Calculated properties

Formula & Space group & Case & Method & Result \\
\hline
SiSn & Pm-3m, no. 221 & - & DFT (LDA) & formation energy 0.5 eV per atom \\
SrCaCo2O4 & I4/mmm, no. 139 & +1.5% biaxial strain in the (110) plane & RPBE & net magnetic moment 0.5 μB per atom \\
Ta5Nb & P2/m, no. 10 & +0.5% biaxial strain in the (001) plane & DFT-PBE & density of states within about 0.2 eV of the Fermi level 1.330 states/eV per atom \\
Ni2AuIn3 & Cmmm, no. 65 & - & DFT-PBE & lattice constant a 5.655 Å; lattice constant b 9.173 Å; lattice constant c 4.486 Å; density 9.403 g/cm³; mean distance to the nearest neighbour 2.695 Å; shortest distance from Au to its first shell of neighbours 2.694 Å \\